Calculated properties

Q: What does B2GP-PLYP-D3(BJ)//ωB97X-D3(BJ) give for gaseous SrH (name: strontium monohydride) (remark: not checked against measurements)?
A: The vertical ionization energy is 5.32 eV, the adiabatic ionization energy is 5.28 eV, the vertical electron affinity is 0.76 eV, the adiabatic electron affinity is 0.79 eV and the anion vertical detachment energy is 0.82 eV.

Q: What does B2GP-PLYP-D3(BJ)//ωB97X-D3(BJ) give for gaseous ZnPh2 (name: diphenylzinc) (remark: not checked against measurements)?
A: The vertical ionization energy is 8.97 eV and the adiabatic ionization energy is 8.60 eV.

Task: estimate the PBE0-D3(BJ)//ωB97X-D3(BJ) result for gaseous Co(allyl)(CO)3 (name: (allyl)tricarbonylcobalt) (remark: not checked against measurements; the double hybrid and the other functionals disagree).
Answer: vertical ionization energy 7.60 eV, adiabatic ionization energy 6.99 eV and adiabatic electron affinity (the anion is rearranged) 0.86 eV

Q: What does CCSD(T)//ωB97X-D3(BJ) give for gaseous Os(OH)3 (name: trihydroxoosmium) (remark: not checked against measurements)?
A: The vertical ionization energy is 8.15 eV, the adiabatic ionization energy is 7.95 eV and the vertical electron affinity is 1.13 eV.

Q: What does ωB97M-V//ωB97X-D3(BJ) give for gaseous Rh(Me-amd)(C2H4)2 (name: (N,N'-dimethylacetamidinato)bis(ethylene)rhodium) (remark: not checked against measurements)?
A: The vertical ionization energy is 7.09 eV, the adiabatic ionization energy is 6.62 eV, the adiabatic electron affinity is 0.18 eV and the anion vertical detachment energy is 2.23 eV.

Q: What does r2SCAN-D4//ωB97X-D3(BJ) give for gaseous Nb(OEt)5 (name: pentaethoxoniobium) (remark: not checked against measurements)?
A: The vertical ionization energy is 8.48 eV, the adiabatic ionization energy is 7.78 eV, the adiabatic electron affinity is 0.40 eV and the anion vertical detachment energy is 0.97 eV.

Q: What does ωB97M-V//ωB97X-D3(BJ) give for gaseous MoSF (name: fluorosulfidomolybdenum) (remark: not checked against measurements)?
A: The vertical ionization energy is 8.66 eV, the adiabatic ionization energy is 8.43 eV and the vertical electron affinity is 1.63 eV.

Task: estimate the PBE0-D3(BJ)//ωB97X-D3(BJ) result for gaseous Ru(C6H6)2 (name: bis(benzene)ruthenium) (remark: not checked against measurements).
Answer: vertical ionization energy 6.33 eV and adiabatic ionization energy 5.40 eV

Task: estimate the PBE0-D3(BJ)//ωB97X-D3(BJ) result for gaseous GeCpMe3 (name: (cyclopentadienyl)trimethylgermane) (remark: not checked against measurements).
Answer: vertical ionization energy 7.93 eV and adiabatic ionization energy 7.51 eV

Q: What does B2GP-PLYP-D3(BJ)//ωB97X-D3(BJ) give for gaseous InClBr2 (name: dibromochloroindium) (remark: not checked against measurements)?
A: The vertical ionization energy is 10.95 eV, the adiabatic ionization energy is 10.29 eV, the vertical electron affinity is 1.25 eV, the adiabatic electron affinity is 2.42 eV and the anion vertical detachment energy is 3.37 eV.

Task: estimate the r2SCAN-D4//ωB97X-D3(BJ) result for gaseous Zn(OtBu)2 (name: bis(tert-butoxo)zinc) (remark: not checked against measurements).
Answer: vertical ionization energy 8.56 eV, adiabatic ionization energy 8.49 eV, adiabatic electron affinity 0.53 eV and anion vertical detachment energy 1.81 eV

Q: What does ωB97M-V//ωB97X-D3(BJ) give for gaseous Ga(NCO)2 (name: bis(isocyanato)gallium) (remark: not checked against measurements)?
A: The vertical ionization energy is 9.13 eV, the adiabatic ionization energy is 7.99 eV, the vertical electron affinity is 2.48 eV, the adiabatic electron affinity is 3.23 eV and the anion vertical detachment energy is 3.90 eV.

Q: What does ωB97M-V//ωB97X-D3(BJ) give for gaseous Hf(NMe2)2(OEt) (name: bis(dimethylamido)(ethoxo)hafnium) (remark: not checked against measurements)?
A: The vertical ionization energy is 5.66 eV, the adiabatic ionization energy is 5.40 eV, the vertical electron affinity is 0.09 eV, the adiabatic electron affinity is 0.20 eV and the anion vertical detachment energy is 0.35 eV.

Q: What does PBE0-D3(BJ)//ωB97X-D3(BJ) give for gaseous MoCl(CO)3 (name: tricarbonylchloromolybdenum) (remark: not checked against measurements)?
A: The vertical ionization energy is 8.78 eV, the adiabatic ionization energy is 8.42 eV, the vertical electron affinity is 3.03 eV, the adiabatic electron affinity is 3.45 eV and the anion vertical detachment energy is 3.78 eV.

Task: estimate the CCSD(T)//ωB97X-D3(BJ) result for gaseous RhOBr2 (name: dibromooxorhodium) (remark: not checked against measurements).
Answer: vertical ionization energy 9.93 eV, adiabatic ionization energy 9.90 eV, vertical electron affinity 2.88 eV, adiabatic electron affinity 3.47 eV and anion vertical detachment energy 3.97 eV

Q: What does ωB97M-V//ωB97X-D3(BJ) give for gaseous SiEt2Cl (name: chlorodiethylsilicon) (remark: not checked against measurements)?
A: The vertical ionization energy is 7.51 eV, the adiabatic ionization energy is 6.39 eV, the vertical electron affinity is 0.86 eV and the anion vertical detachment energy is 2.29 eV.